First-principles data

When K₃Gd₃O₅NH (space group Cm, no. 8) is calculated with r2SCAN, the bulk modulus is 81 GPa.

When GdSiS₃ (space group R3̄, no. 148) is calculated with r2SCAN, the mean atomic volume is 25 Å^3/atom.

We ran r2SCAN on Hf10Pt3B17 (space group P-3m1) and found that its surface energy γ of the lowest-energy face in its most stable termination is 0.99 J/m², its WF of the most easily formed facet in its most stable termination is 4.08 eV and its Pt fraction of the lowest-energy surface in top view is 95 %.

We ran r2SCAN on Co₃NiGe₄ (space group R3, no. 146) and found that its heat of formation is 0.0 eV atom⁻¹.

When CsCuHfSe2S (space group Cmcm) is calculated with HSE06, the calculated smallest direct gap is 1.38 eV and the calculated fundamental gap including spin–orbit effects is 1.36 eV.

When NaMn₃Ir₂As (space group P4/nmm, no. 129) is calculated with r2SCAN, the heat of formation is -0.5 eV atom⁻¹.

We ran HSE06 on Ag2VO2(PO4) (space group C2/m) and found that its calculated smallest direct gap is 3.54 eV, its density ρ is 5.17 g/cm³ and its E_compound − E_competing phases is 2 meV/atom.

When Sc₁₀C₅Sb₄HF (space group P3m1, no. 156) is calculated with r2SCAN, the density ρ is 4.80 g/cm³, the E_compound − E_competing phases is 237 meV/atom, the cohesive energy Ec is 5.21 eV atom⁻¹ and the electronic DOS g(EF) is 0.47 per eV per atom.